Calculated properties

Task: estimate the r2SCAN+rVV10 result for CsLaCdTe<sub>3</sub> (Cmcm, orthorhombic).
Answer: E<sub>form</sub> of the lowest-energy stoichiometric antisite pair 2.05 eV